Computed values

Calculations on zinc-blende BeS [F-43m] with DFT (PBEsol) yield a cell parameter a of 4.837 angstrom, a ρ of 2.411 g/cm3, an avg. NN distance rNN of 2.094 angstrom, a shortest bond length from S to its first coordination sphere of 2.094 angstrom and a maximum distance from S to its first-shell neighbors of 2.094 angstrom. When it is measured, a = 4.85 Å (zincblende, 298 K) and the density is 2.36 g/cm³ (ZnS type).
With DFT (PBEsol), we obtain for face-centered cubic platinum a cell parameter a of 3.918 angstrom, a ρ of 21.54 g/cm3, an avg. NN distance rNN of 2.770 angstrom, a shortest bond length from Pt to its first coordination sphere of 2.770 angstrom and a maximum distance from Pt to its first-shell neighbors of 2.770 angstrom. Experimentally, it has a = 3.923 Å (cubic, 300 K) and a density of 21.45 g/cm³ (pure).
With DFT (PBEsol), we obtain for NiAs-type SnPt (at 4 GPa) a cell parameter a of 4.085 angstrom, a c of 5.409 angstrom, a ρ of 13.34 g/cm3, an avg. NN distance rNN of 2.712 angstrom, a shortest bond length from Pt to its first coordination sphere of 2.705 angstrom and a maximum distance from Pt to its first-shell neighbors of 2.718 angstrom. When SnPt (NiAs type (B8), P63/mmc) at ambient pressure is measured, a = 4.111, c = 5.439 Å (X-ray diffraction). When SnPt (niggliite, nickeline group, P63/mmc) at ambient pressure is measured, the density is 13.18 g/cm³.
With DFT (PBEsol), we obtain for rhombohedral Al4C3 [R-3m] a cell parameter a of 3.339 angstrom, a c of 24.99 angstrom, a ρ of 2.973 g/cm3, an avg. NN distance rNN of 1.966 angstrom, a shortest bond length from C to its first coordination sphere of 1.920 angstrom and a maximum distance from C to its first-shell neighbors of 2.170 angstrom. When it is measured, a = 3.33, c = 24.94 Å (D71) and the density is 2.95 g/cm³ (hexagonal, 298 K).
With DFT (PBEsol), we obtain for rock-salt sodium fluoride a cell parameter a of 4.628 angstrom, a ρ of 2.814 g/cm3, an avg. NN distance rNN of 2.314 angstrom and an average distance between F and its 6 nearest neighbours of 2.314 angstrom. Experimentally, it has a = 4.634 Å (powder, X-ray diffraction) and a density of 2.79 g/cm³ (villiaumite, cubic).
Calculations on tetragonal Ga3PAs2 [I-4m2] with DFT (PBEsol) yield a cell parameter a of 3.950 angstrom, a c of 16.76 angstrom, a ρ of 4.951 g/cm3 and an avg. NN distance rNN of 2.409 angstrom.
With DFT (PBEsol), we obtain for tetragonal InBN2 [P-4m2] (-2% biaxial strain in the (001) plane) a cell parameter a of 2.860 angstrom, a c of 4.719 angstrom, a ρ of 6.607 g/cm3, an avg. NN distance rNN of 1.760 angstrom, a shortest bond length from In to its first coordination sphere of 2.109 angstrom and a maximum distance from In to its first-shell neighbors of 2.109 angstrom.
Calculations on rhombohedral TiSiC2 [R3m] with DFT (PBEsol) yield a cell parameter a of 3.169 angstrom, a c of 15.99 angstrom, a ρ of 3.582 g/cm3, an avg. NN distance rNN of 1.927 angstrom, a shortest bond length from C to its first coordination sphere of 1.900 angstrom and a maximum distance from C to its first-shell neighbors of 2.068 angstrom.